Computed values

Cr23C6 (space group Fm-3m), Cr-site Be (12-fold site), 1 in every 23 substituted by v2-sregTM → near-Fermi-level density of states (DOS, window half-width ≈ 0.4 eV) 0.811 states/eV per atom